First-principles data

HfZrO4 (space group Pc), La substituting for Zr, 1 in 4 by MACE-MPA-0 (machine-learned potential) → substitution energy 2.07 eV
tetragonal cesium bromide (CsBr) (space group No. 139), Se on the Br site, -1.5% biaxial strain in the (001) plane, 1/16 doping by PET-OMat-S (machine-learned potential) → substitution energy 2.66 eV